Computed values

We ran HSE06 hybrid DFT on In2GeSe4 [C2/m] and found that its theoretical smallest valence-to-conduction band separation at the same k-point is 1.06 eV.
When ErBi2O4Cl [P4/mmm] is calculated with HSE06 hybrid DFT (remark: 4f levels left out), the theoretical smallest valence-to-conduction band separation at the same k-point is 2.79 eV.
We ran HSE06 hybrid DFT on high-temperature clinoenstatite (MgSiO3) [C2/c] and found that its theoretical smallest valence-to-conduction band separation at the same k-point is 6.73 eV. Experiment gives MgSiO3 (enstatite, Pbca) a band gap of 8.8 eV (300 K, normal-incidence specular reflectance).
When K2Ga4O7 [P-31m] is calculated with HSE06 hybrid DFT, the theoretical smallest valence-to-conduction band separation at the same k-point is 4.93 eV.
We ran HSE06 hybrid DFT on pyrite PtN2 and found that its theoretical smallest valence-to-conduction band separation at the same k-point is 2.74 eV.
When NaOCN [R3m] is calculated with HSE06 hybrid DFT, the theoretical smallest valence-to-conduction band separation at the same k-point is 6.17 eV.
When zinc-blende InP [F-43m] is calculated with DFT (PBEsol), the theoretical smallest valence-to-conduction band separation at the same k-point is 0.57 eV. In the lab, it shows a band gap of 1.35 eV (cubic (-43m)).
We ran HSEsol on CrVO4-type InPO4 [Cmcm] and found that its theoretical smallest valence-to-conduction band separation at the same k-point is 4.89 eV, its theoretical Eg (with SOC) is 4.58 eV, its crystal density is 4.87 g/cc and its decomposition energy (negative if stable) is -55 meV per atom. When it is measured, the band gap is 3.8 eV and the density is 4.828 g/cm³ (orthorhombic).